When an amorphous oxide with a metal composition of In:Ga:Zn = 3:2:1 (pristine) is calculated with LAK ΔSCF on r2SCAN geometries (remark: such values missed their lab check; a learned potential made the glass), the change in the mean binding-energy difference O 1s less In 3d (relative to crystalline In2O3, highest of 8 quenched samples) is 0.18 eV, the scatter (1σ) of the change in the mean binding-energy difference O 1s less In 3d (over 8 quenched samples) is 0.06 eV, the change in the mean binding-energy difference O 1s less Zn 2p (relative to crystalline ZnO, mean over 8 quenched samples) is -0.33 eV, the change in the mean binding-energy difference O 1s less Zn 2p (relative to crystalline ZnO, lowest of 8 quenched samples) is -0.41 eV, the change in the mean binding-energy difference O 1s less Zn 2p (relative to crystalline ZnO, highest of 8 quenched samples) is -0.22 eV and the scatter (1σ) of the change in the mean binding-energy difference O 1s less Zn 2p (over 8 quenched samples) is 0.07 eV.